Formula & System & Functional & Result \\
\hline
gaseous S(OH)(OEt) & name: ethoxo(hydroxo)sulfur & ωB97M-V without VV10//ωB97X-D3(BJ) & dipole moment 1.15 D \\
isolated neutral N–Ru diatomic system & lowest state identified, negative values mean the ruthenium end is negative & scalar-relativistic r2SCAN & dipole moment (0.45 Å apart) 0.73 D; dipole moment (0.5 Å apart) 0.23 D; dipole moment (0.6 Å apart) -4.81 D; dipole moment (0.7 Å apart) -3.73 D; dipole moment (0.8 Å apart) -3.21 D; dipole moment (0.9 Å apart) -2.69 D \\
gaseous Be(BH4)2 & from the crystal with space group I41cd, 8 formula units per primitive cell & rev-vdW-DF2 & dipole moment 0.00 D; lowest harmonic wavenumber 67 cm-1 \\
gaseous BMe(OtBu) & name: (tert-butoxo)(methyl)boron & ωB97M-V without VV10//ωB97X-D3(BJ) & dipole moment 1.38 D \\
gaseous Ga(iPr-guan)(NMe2)2 & from the crystal with space group P21/c, 4 formula units per primitive cell & rev-vdW-DF2 & dipole moment 5.17 D; mean Ga-N bond length 1.937 Å \\
gaseous Mg(acac)2(NMe3) & acac: acetylacetonato & PBE0-D3(BJ) & dipole moment 2.34 D; HOMO energy -6.19 eV; calculated HOMO-LUMO gap 5.33 eV; zero-point energy 916.3 kJ/mol; standard entropy at 298 K 678 J/(mol K); harmonic wavenumber of the strongest infrared band 1665 cm-1 \\
gaseous Sc(C5H5)3 & from the crystal with space group P212121, 4 formula units per primitive cell, hypothetical packing copied from the Yb analogue & rev-vdW-DF2 & dipole moment 0.04 D; lowest harmonic wavenumber 63 cm-1; mean Sc-C bond length 2.576 Å \\
gaseous HfCl3Br & - & PBE0-D3(BJ) & dipole moment 0.15 D; HOMO energy -9.20 eV; calculated HOMO-LUMO gap 7.06 eV; zero-point energy 11.5 kJ/mol; standard entropy at 298 K 389 J/(mol K); harmonic wavenumber of the strongest infrared band 394 cm-1 \\
gaseous In(acac)3 & name: tris(acetylacetonato)indium & ωB97M-V without VV10//ωB97X-D3(BJ) & dipole moment 0.15 D \\
gaseous PH2(SH) & name: (sulfanyl)phosphine & ωB97M-V without VV10//ωB97X-D3(BJ) & dipole moment 0.54 D \\
gaseous ZrF(NMe2)3 & - & PBE0-D3(BJ) & dipole moment 2.04 D; HOMO energy -6.12 eV; calculated HOMO-LUMO gap 5.78 eV; zero-point energy 644.7 kJ/mol; standard entropy at 298 K 553 J/(mol K); harmonic wavenumber of the strongest infrared band 2970 cm-1 \\
gaseous Cu(OtBu) & - & PBE0-D3(BJ) & dipole moment 3.19 D; HOMO energy -6.35 eV; calculated HOMO-LUMO gap 3.82 eV; zero-point energy 327.0 kJ/mol; standard entropy at 298 K 364 J/(mol K); harmonic wavenumber of the strongest infrared band 1220 cm-1 \\
gaseous GaCl3(OH2) & - & PBE0-D3(BJ) & dipole moment 4.38 D; HOMO energy -8.92 eV; calculated HOMO-LUMO gap 7.46 eV; zero-point energy 76.8 kJ/mol; standard entropy at 298 K 388 J/(mol K); harmonic wavenumber of the strongest infrared band 546 cm-1 \\
isolated neutral Pd–Cs diatomic system & lowest state identified, negative values mean the cesium end is negative & scalar-relativistic r2SCAN & dipole moment (0.8 Å apart) 0.73 D; dipole moment (0.9 Å apart) -1.82 D; dipole moment (1 Å apart) 1.08 D; dipole moment (1.1 Å apart) 2.22 D; dipole moment (1.2 Å apart) 2.86 D; dipole moment (1.3 Å apart) 3.28 D \\
isolated neutral Cr–Au diatomic system & lowest state identified, negative values mean the gold end is negative & scalar-relativistic r2SCAN & dipole moment (1.3 Å apart) -0.17 D; dipole moment (1.4 Å apart) -0.18 D; dipole moment (1.5 Å apart) -0.31 D; dipole moment (1.6 Å apart) -0.53 D; dipole moment (1.8 Å apart) -1.12 D; dipole moment (2 Å apart) -1.81 D \\
gaseous Ru(SiH2Cl)(PhEt)Cl & PhEt: ethylbenzene & ωB97X-D3(BJ) & dipole moment 5.83 D \\